Computed values

Ga2SiO5 (space group Pnnm); HSE06 hybrid DFT; theoretical electronic band gap 5.40 eV